First-principles data

When LiNbMoO6 (space group P-421m) is calculated with an independent-particle absorption spectrum (r2SCAN, shifted to HSE06's gap), the birefringence at a wavelength of 589 nm is 0.105, the index of refraction n for 589 nm light is 2.42 and the calculated energy of the absorption threshold above the fundamental gap is 0.60 eV.